According to HSE06 hybrid DFT, a vanadium-for-Si substitution in zinc-blende SiGe (an ordered alloy, charge -1, spin 1, about Td symmetry, nucleus: V with 4 Ge at 2.47 Å, part of the defect and with the most spin) has a net spin on the atom (in its Voronoi cell) of 2.306 electrons, a net s spin on the atom (in its PAW sphere) of 0.025 electrons and a net d spin on the atom (in its PAW sphere) of 2.089 electrons.
According to PW6B95-D3(BJ)//ωB97X-D3(BJ), the gas-phase protolysis PtH(CH3)(cod) + H2 → PtH2(cod) + CH4 (cod: 1,5-cyclooctadiene) (remark: the same calculation in ωB97M-V missed its lab check on activation energies) has a transition-state enthalpy at 298 K (relative to the separated reactants, singlet path, step 2 of 2) of 113.5 kJ/mol.
According to r2SCAN meta-GGA, the recoil ejection of HfCl from the surface of aminated monoclinic HfO2(001), with 3.8 bridging NH2 and 3.8 bridging OH per nm², then modified (added HCl: 1.9 per nm²) (outward kick normal to the surface on all of HfCl including shared ligands, 6 Hf-O and 1 Cl-Hf bonds to the surface, Hf 3.18 Å below the highest atom, A = 1.06 nm², T = 0 K) has a mean Bader charge of the O bonded to it (before the kick) of -1.31 e.
According to DFT-LDA, layered hexagonal (held flat) AlN with Si on 6.25% of the cation sites and compensating vacancies on 2.08% of the cation sites (clamped to the wurtzite phase's (0001) plane at +2% biaxial strain, one quasi-random Al44Si3N48 cell) (remark: not checked against measurements) has a lattice constant a of 3.142 Å and a lattice constant c of 4.263 Å.
According to r2SCAN meta-GGA, an O atom (bonded to 2 In and 1 Ga; 3.06 Å from the defect) at interstitial H (charge +1; as a hydroxyl; nearest metals In at 2.7 Å, Zn at 2.9 Å, In at 3.0 Å, Zn at 3.0 Å and In at 3.0 Å) in amorphous In-Ga-Zn-O (In:Ga:Zn = 2:2:1) (remark: not checked against measurements; a learned potential made the glass; includes a lasting rearrangement of the glass; without the cell's charged background, about 0.2 eV higher per unit of positive charge; with the core hole its sign may differ) has an initial-state O 1s binding-energy shift (relative to its element's mean in the defect-free film) of -0.29 eV and an initial-state O 1s binding-energy shift (relative to the same atom without the defect) of -0.04 eV.
At the r2SCAN with semicore states level, an O atom (bonded to 2 Ga and 1 Zn at 1.79 to 2.09 Å) in Ga-Zn-O in the amorphous phase (Ga:Zn at. ratio 5:1) (defect-free, melt-quenched sample 6) (remark: such values missed their lab check; a learned potential made the glass) shows a quadrupole coupling C_Q of ¹⁷O of 4.89 MHz.
At the RPBE level, RuAl (space group Pm-3m, no. 221) (under [210] uniaxial tensile stress) (remark: the same calculation in r2SCAN missed its lab check; in r2SCAN an instability sets in before the peak) shows an ideal tensile strength (first peak of the true stress) of 25.8 GPa.
According to optB88-vdW//rev-vdW-DF2, atomic F adsorbed on Ru/Si-terminated CsCl-type RuSi(110) precovered with 14.4 Si per nm² (simulation cell of 0.97 nm² in the surface plane) (remark: the same calculation in rev-vdW-DF2 missed its lab check on clean surfaces; the surface itself rearranges) has an adsorption energy (negative if bound) of -5.26 eV and a change in adsorption energy from the clean surface (positive if weaker) of -0.46 eV.